Calculated properties

Task: estimate the r2SCAN+rVV10 result for the reaction MoO2Cl2 → MoO2Cl* + Cl* at a full inhibitor layer of butylphosphonic acid (bound by BuPO3H2 → PC4H10O3* + ½ H2; 5.6 per nm²), less one molecule per cell, on bare TiN(100) (1.78 nm² cell).
Answer: d_TS(Mo–Cl), reacting atoms 3.36 Å and d_TS(Cl–Ti), reacting atoms 2.48 Å

Q: What does r2SCAN+rVV10 give for the reaction MoOCl4 → MoOCl3* + Cl* at a full inhibitor layer of butanethiol (bound by BuSH → C4H9* + S* + ½ H2; 2.7 per nm²) on bare (110) face of tungsten (1.48 nm² cell) (remark: an unconfirmed saddle; the inhibitors move aside, over an unknown barrier)?
A: The d_TS(Mo–Cl), reacting atoms is 2.43 Å, the d_TS(Mo–W), reacting atoms is 3.69 Å and the d_TS(Cl–W), reacting atoms is 2.59 Å.